DFT results

Formula, Space group, System, Method, Result
Co2RuSi8Ti, P2/m, at 4 GPa, GGA-PBEsol, theoretical band gap Eg 0.00 eV
Re2SeTe7W2, P3m1, -, rev-vdW-DF2, net spin moment 0.09 μB per atom
CGeSiSn, Pmn21, -, MACE-MPA-0 (machine-learned potential), formation energy 0.19 eV atom⁻¹
Al2AsP, P3m1, +3% biaxial strain in the (10-10) plane, GGA-PBE, c-axis length 6.707 angstrom; density 2.874 g/cm^3; average nearest-neighbour interatomic distance 2.435 angstrom; shortest bond length from As to its first coordination sphere 2.463 angstrom; longest As–neighbour distance in the first coordination sphere 2.544 angstrom; out-of-plane strain normal to (10-10) -1.741 %